An O atom (bonded to 3 In and 1 Ga; 2.83 Å from the defect) at interstitial H (charge +1; as a hydroxyl; nearest metals Zn at 2.5 Å, Zn at 2.5 Å, In at 2.8 Å, In at 2.8 Å and Ga at 2.9 Å) in amorphous InGaZnO4 of low density (5.24 g/cm³) was studied in HSE06 on r2SCAN geometries (remark: such values missed their lab check; a learned potential made the glass; includes a lasting rearrangement of the glass), where its quadrupole coupling C_Q of ¹⁷O equals -1.47 MHz.